Simulation summary

Formula  Space group  System  Method  Remark  Transverse orbital magnetoresistance Δρ/ρ (averaged over three axes, with field times mean free path at 100 T nm) [%]  Transverse orbital magnetoresistance Δρ/ρ (averaged over three axes, with field times mean free path at 1000 T nm) [%]  Longitudinal orbital magnetoresistance Δρ/ρ (averaged over three axes, with field times mean free path at 100 T nm) [%]  Longitudinal orbital magnetoresistance Δρ/ρ (averaged over three axes, with field times mean free path at 1000 T nm) [%]
jacutingaite (Pt₂HgSe₃)  -  crystal structure from r2SCAN  HSE06 + Boltzmann transport with a constant mean free path  not checked against measurements; this method found a gap on its coarse mesh, which may be false  10  310  3.9  38
Pt₄Na₃Ge₄  I4̄3m  crystal structure from r2SCAN  PBEsol + Boltzmann transport with a constant mean free path  not checked against measurements  2.4  36  1.4  18
AlHf₃N  Cmcm  at the r2SCAN equilibrium geometry, lattice constants ordered a < c < b  r2SCAN+SOC + Boltzmann transport with a constant mean free path  not checked against measurements  1.7  56  0.63  15
LaRh3Si2  Imma  r2SCAN structure, axes c < a < b  HSE06 + Boltzmann transport with a constant mean free path  not checked against measurements  1.6  72  0.50  11
SnAgLu  P6̄2m  crystal structure from r2SCAN  r2SCAN + Boltzmann transport with a constant mean free path  not checked against measurements  1.4  74  0.40  11
Heusler AlScPd₂  -  crystal structure from r2SCAN  HSE06 + Boltzmann transport with a constant mean free path  not checked against measurements; the lattice has imaginary phonons at 295 K in one or more functionals  0.86  26  0.25  6.9
Sn₂CuLi₂  I4₁/amd  crystal structure from r2SCAN  LAK + Boltzmann transport with a constant mean free path  not checked against measurements  2.4  49  1.1  19
AlTi₃C₂  P6₃/mmc  crystal structure from r2SCAN  HSE06 + Boltzmann transport with a constant mean free path  not checked against measurements  2.8  58  1.1  15
AlLu  Pbcm  r2SCAN cell and atomic positions, with b > a > c  LAK + Boltzmann transport with a constant mean free path  not checked against measurements  4.2  95  1.7  20
RuLu₃  Pnma  r2SCAN cell and atomic positions, with b > a > c  r2SCAN + Boltzmann transport with a constant mean free path  not checked against measurements  4.4  100  2.4  46
CuLuSi  P6₃/mmc  crystal structure from r2SCAN  r2SCAN + Boltzmann transport with a constant mean free path  not checked against measurements  2.2  68  0.39  7.8
Ga₅Pd  I4/mcm  crystal structure from r2SCAN  LAK + Boltzmann transport with a constant mean free path  not checked against measurements  4.5  120  1.8  26
HfCuSi2  P4/nmm  r2SCAN structure  PBEsol + Boltzmann transport with a constant mean free path  not checked against measurements  2.0  52  1.1  18
In₄IrBa  Pmma  crystal structure from r²SCAN, cell edges b, c, a in order of increasing length  PBEsol + Boltzmann transport with a constant mean free path  not checked against measurements  2.1  63  0.54  11
CuSe₂  Pa3̄  crystal structure from r2SCAN  PBEsol + Boltzmann transport with a constant mean free path  not checked against measurements  0.84  26  0.43  6.5
L12 GaPt₃  -  crystal structure from r2SCAN  r2SCAN + Boltzmann transport with a constant mean free path  not checked against measurements; the lattice has imaginary phonons at 295 K in one or more functionals  0.85  32  0.78  28